Within RPBE//rev-vdW-DF2, the reaction Ru(acac)* + H* → Ru* + Hacac* on Ru(0001) (Hacac: acetylacetone (enol), acac: acetylacetonate) is found to have an activation barrier from the separately adsorbed reactants of 2.42 eV.
Within r2SCAN-D4//PBE0-D3(BJ), the gas-phase reaction CoCp(CO)2 → CoCp(CO) + CO (remark: the same calculation in ωB97M-V missed its lab check) is found to have a reaction enthalpy at 298 K of 191.5 kJ/mol.
Within rev-vdW-DF2, CH3I on Mo/N-terminated β-Mo2N(001) is found to have a shortest bond from adsorbate I to surface Mo of 2.88 Å, a C-H bond length within the adsorbate of 1.09 Å and a C-I bond length within the adsorbate of 2.30 Å.
Within r2SCAN ΔSCF on r2SCAN+rVV10 geometries, a C atom (in C6H18N3Zr; bonded to 3 H and N; one of 6 alike) of the adsorbed product of the step O-H* + Zr(NMe2)4 → O-Zr(NMe2)3* + HNMe2 on α-cristobalite SiO2(101) with 4.9 Q³ silanols/nm² (coverage 0.61 per nm²) (remark: not checked against measurements; the product may have lower forms) is found to have a core-level C 1s binding-energy shift (relative to C bonded to 3 H and N in gaseous Zr(NMe2)4) of -0.32 eV, an initial-state part of the C 1s shift (relative to C bonded to 3 H and N in gaseous Zr(NMe2)4) of 0.34 eV and a final-state (screening) part of the C 1s shift (relative to C bonded to 3 H and N in gaseous Zr(NMe2)4) of -0.66 eV.